First-principles data

| Crystal | Case | Theory | Remark | Hf 4f7/2 core-level binding energy (CLBE, from the surface's pre-adsorption vacuum level, aligned to one measured peak) [eV] |
|---|---|---|---|---|
| bare monoclinic HfO2(001) | surface Hf atom (bonded to 6 O; 0.8 Å below the adsorbate-free surface's top heavy atom) beside intact adsorbed RuCp2, coverage 0.95 per nm² | HSE06 ΔSCF on r2SCAN+rVV10 geometries | its lab check passed, but had no case like this; the surface is metastable, as it has a lower form; its calibration, in a metal, may not carry over; a bond of the surface opens; less sure for a transition metal in a compound | 21.86 |